anti-CdI2-type Ti2O (P-3m1) | r²SCAN | density of states within about 0.4 eV of the Fermi level: 0.358 states/eV per atom
Nb2CoIrSi2 (P-4m2), 1 + 1 superlattice | GW (G0W0@HSE06) | theoretical band gap: 0.68 eV